DFT results

We ran DD-PBE0 on HSE06 geometries on the (N_O–Y_Al) defect complex in alpha-aluminum(III) oxide in R-3c, No. 167 (charge 0, spin 1/2, about C1 symmetry, nucleus: Al with 5 O at 1.83 to 1.99 Å and 1 N at 1.92 Å, 1.92 Å from the atom with the most spin) (remark: the sign means little, as η is near 1) and found that its aluminum-27 nuclear quadrupole coupling eQV_zz/h is 4.33 MHz.
When Mo_Al in wurtzite aluminium nitride in P6₃mc, No. 186 (charge +2, spin 1/2, about Cs symmetry, nucleus: Al with 4 N at 1.85 to 1.95 Å, 3.17 Å from the atom with the most spin, mean of 2 alike) is calculated with DFT-HSE06, the aluminum-27 nuclear quadrupole coupling eQV_zz/h is 8.40 MHz, the η is 0.49, the ∫(ρ↑ − ρ↓) dV over the atom's Voronoi cell is 0.006 electrons, the l = 0 projected spin population in the atom's PAW sphere is 0.002 electrons, the local p-channel spin population (PAW-sphere projection) is 0.003 electrons and the d-projected spin magnetization within the atom's PAW sphere is 0.001 electrons.